DFT results

tetragonal (P42/nmc) HfO2 with Al on 9.38% of the cation sites and P on 9.38% of the cation sites, stress-free, one quasi-random Hf26Al3P3O64 cell by r²SCAN+rVV10 (remark: the tetragonal cell is distorted, and is tetragonal only on average; the cell is held, and may deform if free) -> effective polar phonon frequency 241 cm-1
tetragonal (P42/nmc) HfO2 with Mg on 3.12% of the cation sites and Ta on 6.25% of the cation sites, stress-free, one quasi-random Hf29Ta2MgO64 cell by r²SCAN+rVV10 (remark: the tetragonal cell is distorted, and is tetragonal only on average; the cell is held, and may deform if free) -> effective polar phonon frequency 134 cm-1